First-principles data

Formula, Symmetry, Case, Theory, Remark, Result
Ba₂LaO₃, "Immm, orthorhombic", Zn in an interstitial position, DFT (r2SCAN), -, voltage for one added Zn atom -1.52 V; volume that one added Zn atom takes up 250.5 Å³; change of the cell's net moment with one Zn atom added 3.94 μB
Ca₂PdIn₈, "P4/mmm, tetragonal", Zn in an interstitial position, DFT (r2SCAN), -, voltage for one added Zn atom -0.12 V; volume that one added Zn atom takes up 21.9 Å³; change of the cell's net moment with one Zn atom added 0.00 μB
Cu₈Ge₃, "C2/m, monoclinic", Zn in an interstitial position, DFT (r2SCAN), -, voltage for one added Zn atom -0.13 V; volume that one added Zn atom takes up 37.3 Å³; change of the cell's net moment with one Zn atom added 0.00 μB
VMoC, "P3m1, trigonal", Zn in an interstitial position, DFT (r2SCAN), with one C atom pushed out of its site, voltage for one added Zn atom -2.11 V; volume that one added Zn atom takes up 12.5 Å³
Mg2C3, C2/m, interstitial Zn, DFT (r2SCAN), -, voltage for one added Zn atom -2.46 V; volume that one added Zn atom takes up 27.8 Å³; change of the cell's net moment with one Zn atom added 0.00 μB
MnNi₇, "Fm-3m, cubic", Zn in an interstitial position, DFT (r2SCAN), with one Ni atom pushed out of its site, voltage for one added Zn atom -1.95 V; volume that one added Zn atom takes up 22.4 Å³
magnesium dimolybdate (MgMo₂O₇), "P2₁/c, monoclinic", Zn in an interstitial position, DFT (r2SCAN), -, voltage for one added Zn atom -0.47 V; volume that one added Zn atom takes up -14.8 Å³; change of the cell's net moment with one Zn atom added 0.00 μB
Nb₃SiC, "Cmcm, orthorhombic", Zn in an interstitial position, DFT (r2SCAN), with one C atom pushed out of its site, voltage for one added Zn atom -2.61 V; volume that one added Zn atom takes up 18.9 Å³
Ni3B, Pnma, interstitial Zn, DFT (r2SCAN), with one B atom pushed out of its site, voltage for one added Zn atom -1.15 V; volume that one added Zn atom takes up 16.5 Å³
Hg₃BeSe₄, "I-42m, tetragonal", Zn in an interstitial position, r²SCAN+rVV10, "with one Hg atom pushed out of its site, may include the filling of a band", voltage for one added Zn atom -0.41 V
Hf2Al4C5, R-3m, interstitial Zn, DFT (r2SCAN), with one Al atom pushed out of its site, voltage for one added Zn atom -0.74 V; volume that one added Zn atom takes up 7.5 Å³
HfZrN2, R-3m, interstitial Zn, DFT (r2SCAN), with one N atom pushed out of its site, voltage for one added Zn atom -3.90 V; volume that one added Zn atom takes up 24.0 Å³